tetragonal Nb₂Co₂Ir (#127) by r2SCAN => formation energy -0.3 eV per atom